Task: estimate the OFR2 result for Ru3Cr (P-6m2, #187).
Answer: computed band gap 0.00 eV

Q: What does r2SCAN+SOC give for a (110)-oriented surface of Ir5TiSc4 (P4/mmm, #123) (8.7 Å film)?
A: The computed band gap is 0.00 eV.

Q: What does HSE06 give for a (100)-oriented surface of PdBaSiGe2 (I4mm, #107) (6.8 Å film)?
A: The computed band gap is 0.00 eV.

Q: What does r2SCAN+rVV10 give for NiHfSi (R-3m, #166)?
A: The computed band gap is 0.21 eV.

Task: estimate the MS-PBEl result for Os4Sb4Te3S (P1, #1).
Answer: computed band gap 0.87 eV

Task: estimate the r2SCAN+SOC result for a (110)-oriented surface of CdMgSSe (P4/mmm, #123) (16.3 Å film).
Answer: computed band gap 0.44 eV

Q: What does HSE06 give for PtKO6I (P312, #149)?
A: The computed band gap is 4.00 eV.

Q: What does PBEsol give for Ru2MnMo2Ta (I4/mmm, #139)?
A: The computed band gap is 0.00 eV.

Task: estimate the HSE06 result for Sn3Ga2Y4Ge (Cm, #8).
Answer: computed band gap 0.00 eV

Q: What does r²SCAN give for a (100)-oriented surface of zircon-type praseodymium chromate(V) (3.6 Å film) (remark: doubtful: so small a gap may close between the k-points)?
A: The computed band gap is 0.03 eV.

Q: What does HSE06 give for Hg4RbCs3 (P1, #1)?
A: The computed band gap is 0.00 eV.

Q: What does HSE06 give for a (110)-oriented surface of AuPd4Ca5 (P4/mmm, #123) (9.9 Å film)?
A: The computed band gap is 0.00 eV.